According to PBEsol, Ga3Al2As5 (R3m) has a V/N of 22.7 Å³ per atom.

According to SevenNet-l3i5 (machine-learned potential), Li2InPb (Fm-3m) has a V/N of 21.2 Å³ per atom.